| compound | symmetry | system | theory | remark | result |
|---|---|---|---|---|---|
| SnAu₂BaSe₄ | I222, orthorhombic | - | HSE06 | - | calculated E_g (direct) 1.462 eV |
| HgAg₂GeTe₄ | I4̄, tetragonal | -0.75% (001) biaxial strain | MACE-MPA-0 (machine-learned potential) | without LO-TO splitting | highest phonon wavenumber at q = 0 (without LO–TO splitting) 173 cm^-1 |
| Ag₇Ir | Fm3̄m, cubic | - | HISS | - | volume 17.0 Å³/atom |
| In₅N₂As₃ | Imm2, orthorhombic | - | r2SCAN | - | volume 22.5 Å³/atom |
| In₄TaHf | P4/mmm, tetragonal | - | PBEsol | - | DOS within ~0.4 eV of E_F 0.483 states/eV per atom; highest Γ-point phonon frequency of the simulation cell 173.2 cm^-1; energy of mixing ΔE_mix (reference states: HfIn₂ and TaIn₂, both in space group P4/mmm) -5.587 meV atom⁻¹ |
| Cu₂MgSiTe₃Se | Cm, monoclinic | - | MS0 | - | calculated band gap 1.11 eV |
| Sn₂PtCdO₆ | Cmmm, orthorhombic | uniaxial strain ε = -1.5% along [001] | BLYP | - | volume 13.8 Å³/atom |
| Ga4PAsSb2 | R3m | at 3 GPa | optB88-vdW | - | DOS within ~0.2 eV of E_F 0.033 states/eV per atom |
| elpasolite YNaCs₂F₆ | - | - | PBEsol | - | volume 18.3 Å³/atom |
| PtTe2 | P-3m1 | +0.5% uniaxial strain along [11-20] | r²SCAN+SOC | - | DOS within ~0.2 eV of E_F 0.390 states/eV per atom; mean Fermi speed 4.854 10⁵ m/s; E(ε) − E(0) 0.231 meV atom⁻¹; uniaxial normal stress (compression negative) 0.523 GPa |
| Zn₄MgSe₅ | I4̄m2, tetragonal | -4.5% (001) biaxial strain | r²SCAN+D4 | - | ε(0) 8.5 |
| Ga₂WTi₅ | I4/mmm, tetragonal | - | r2SCAN | - | calculated band gap 0.00 eV |
| AlLi₂NaF₆ | R3̄, rhombohedral | - | PBEsol | - | calculated band gap 7.54 eV |
| YC | Cmcm, orthorhombic | constrained to the YB lattice | HSE06 | - | calculated band gap 0.00 eV |
| AlAgS₂ | P3m1, trigonal | +1% (101̄0) biaxial strain | r²SCAN+D3(BJ) | - | E(ε) − E(0) 2.031 meV atom⁻¹; average in-plane normal stress (+ tensile, − compressive) 1.788 GPa |
| CoFeSrSi₂ | I4̄m2, tetragonal | - | PBEsol | - | volume 16.1 Å³/atom |